{"formula": "Al₂O₃", "case": "O recoil, corundum lattice, primary knock-on atom with 4 bonds to Al, 190-atom simulation cell at 0 K, initial velocity along [-0.2 -0.8 1 -0.17], 61° off the direction of a bond partner, impact parameter 0.9 Å for the Al atom 3.1 Å ahead", "xc": "r2SCAN molecular dynamics", "remark": "this method missed its lab check in oxides", "TDE for any surviving defect [eV]": 23.7, "threshold displacement energy for Frenkel pair formation (not necessarily involving the struck atom) [eV]": 23.7}
{"formula": "N₂H₄ adsorbed on amorphous Si₃N₄ with 4.3 NH₂ and 4.3 NH per nm²", "case": "associative (non-dissociative) adsorption at 0.86 nm⁻²", "xc": "RPBE-D3//r2SCAN+rVV10", "remark": "not checked against measurements; one small patch, and a learned potential made the glass; the surface is metastable, as it has a lower form", "energy of adsorption, negative when adsorption is favorable [eV]": -0.77}
{"formula": "gaseous Rh(acac)(CO)⁺", "case": "doublet, cation of: (acetylacetonato)(carbonyl)rhodium", "xc": "ωB97X-D3(BJ)", "Hirshfeld charge q(Rh) [e]": 0.68, "Hirshfeld charge of the acetylacetonate ligand [e]": 0.14, "Hirshfeld charge of the carbonyl ligand [e]": 0.18, "Hirshfeld spin population on the Rh atom": 0.97, "Hirshfeld spin population on the acetylacetonato ligand": 0.02, "Hirshfeld spin population on the carbonyl ligand": 0.00}
{"formula": "H2O adsorbed on hydroxylated wurtzite ZnO(10-10), with 3.0 terminal OH, 3.0 bridging OH and 3.0 H2O per nm²", "case": "coverage 0.75 per nm², intact", "xc": "r2SCAN+rVV10", "minimum H-bond length, surface O-H···O (H···acceptor distance) [Å]": 1.61, "maximum change in O–H bond length upon adsorption [Å]": 0.040}
{"formula": "amorphous InGaZnO₄", "case": "O atom (bonded to 2 Ga and 1 Zn; 3.01 Å from the defect) at an O vacancy holding two H (charge 0; as two H on metals; the missing O was bonded to 1 In and 2 Ga; nearest metals Ga at 2.0 Å, Ga at 2.0 Å, In at 2.4 Å, Zn at 2.9 Å and Zn at 3.0 Å)", "xc": "HSE06 on r2SCAN geometries", "remark": "such values missed their lab check; a learned potential made the glass", "¹⁷O QCC (C_Q) [MHz]": 5.00}
{"formula": "gas-phase reaction SiF3(NiPr2) → SiF3(NHiPr) + propene", "xc": "PBE0-D3(BJ)", "remark": "not checked against measurements", "enthalpy of activation at 298 K (one step) [kJ mol⁻¹]": 278.5, "ΔS‡ (298 K, 1 bar), one step [J/(mol K)]": 6}
{"formula": "hydroxylated monoclinic HfO2(001), with 7.6 bridging OH per nm²", "case": "surface Hf atom (bonded to 6 O, and to N of the adsorbate; 0.9 Å below the adsorbate-free surface's top heavy atom) beside the adsorbed product of the step O-H* + O-Hf(NEtMe)3* → (O)2Hf(NEtMe)2* + HNEtMe (earlier: Hf(NEtMe)4 binds at O-H and loses NEtMe as HNEtMe), coverage 0.95 per nm²", "xc": "HSE06 ΔSCF on r2SCAN+rVV10 geometries", "remark": "its lab check passed, but had no case like this; the product may have lower forms; less sure for a transition metal in a compound", "Hf 4f7/2 CLS relative to the substrate component [eV]": -0.04}
{"formula": "the gas-phase reaction HfI4 → HfI3 + I", "xc": "CCSD(T)//PBE0-D3(BJ)", "remark": "not checked against measurements", "enthalpy change for the reaction at 298 K [kJ mol⁻¹]": 358.4}
{"formula": "aqueous-phase scission of the indium–phosphorus bond in In(OH)₂(H₂O)-PH₂ (a molecular model for InP) by HCl", "case": "3 more waters included explicitly, 1 mol dm⁻³ etchant with its components already associated, metal first takes up the new ligand", "xc": "r2SCAN-D4/SMD//B3LYP-D4", "remark": "this method missed its lab check; includes the metal's uptake of water; the metal may hold too few waters", "Gibbs free energy of the reactant complex relative to the separated reactants at 25 °C [kJ mol⁻¹]": -48.4, "relative Gibbs energy of TS1 (In-Cl formation, 25 °C, separated reactants taken as zero) [kJ mol⁻¹]": -37.3, "free energy of intermediate 1 (bond not yet cleaved, new ligand other than water bound to the metal) at 25 °C with respect to the separated reactants [kJ mol⁻¹]": -73.4, "Gibbs energy ΔG of transition state 2 (transfer of hydrogen) relative to the infinitely separated reactants at 25 °C [kJ mol⁻¹]": 4.2, "ΔG of the second intermediate vs. separated reactants (bond intact, new ligand other than H2O on the metal, 25 °C) [kJ mol⁻¹]": -42.7, "relative Gibbs energy of TS3 (In-P scission, 25 °C, separated reactants = 0) [kJ mol⁻¹]": -35.1}
{"formula": "beta-Ga₂O₃", "case": "Zr on the Ga site, charge +1, on the Ga site with 6 O at 1.94 to 2.07 Å, atom: Ga with 4 O at 1.82 to 1.86 Å, 3.3 Å from the defect", "xc": "r2SCAN ΔSCF", "remark": "such values missed their lab check, which had only other elements", "Ga 2p BE shift referenced to the same crystallographic site in the pristine host [eV]": 0.48, "Ga 2p XPS chemical shift vs. the mean of all gallium sites in the defect-free crystal [eV]": 0.53, "initial-state component of the gallium 2p XPS chemical shift, referenced to the same crystallographic site in the defect-free host [eV]": 0.50, "final-state contribution to the Ga 2p core-level shift relative to the same site in the perfect crystal [eV]": -0.02}
{"formula": "ordered Hf₀.₅Zr₀.₅O₂", "sg": "Pc, #7", "case": "F–vacancy complex (F_O–V_Hf), ordered alloy, lowest-energy configuration for each charge state", "xc": "HSE", "remark": "not checked against measurements", "lowest eigenvalue of the elastic dipole tensor in charge state -3, with the Fermi level at the VBM (positive for lattice expansion) [eV]": 3.0, "middle principal elastic dipole moment at charge -3, Fermi level at VBM (sign convention: positive expands the crystal) [eV]": 13.0, "elastic dipole tensor, max. principal value (q = -3, EF at VBM, > 0 for expansion) [eV]": 15.0}
{"formula": "gas-phase reaction SnH3(tBu) → SnH4 + Me2C=CH2", "xc": "r2SCAN-D4//PBE0-D3(BJ)", "remark": "not checked against measurements", "ΔH(298 K) of reaction [kJ mol⁻¹]": 79.6}